First-principles data

ordered Hf0.5Zr0.5O2 (Pc, no. 7), lanthanum-vacancy pair (La_Hf–V_O), polar orthorhombic phase, Hf and Zr in alternate (001) planes, charge -1, on the O site with 2 Hf at 2.04 to 2.13 Å and 1 Zr at 2.17 Å, atom: Zr with 6 O at 2.06 to 2.30 Å, 2.2 Å from the defect
functional: DFT (r2SCAN)
remark: the vacancy's electrons may be shared out unevenly
ground-state Bader charge of Zr: 2.09 e
Zr Bader charge variation ΔQ with respect to the perfect lattice: -0.58 e

monoclinic ZrO2(-111) hydroxylated to 4.5 bridged OH groups/nm², surface Zr atom (bonded to 6 O, and to N of the adsorbate; 1.3 Å below the adsorbate-free surface's top heavy atom) beside the adsorbed product of the step O-H* + O-Hf(NMe2)3* → (O)2Hf(NMe2)2* + HNMe2 (earlier: Hf(NMe2)4 binds at O-H and loses NMe2 as HNMe2), surface coverage 0.75 nm⁻²
functional: r²SCAN on r²SCAN+rVV10 geometries
remark: the product may have lower forms
ground-state Bader charge of Zr: 2.62 e
final-state partial charge on Zr from Bader analysis, including the charge of the core hole: 2.64 e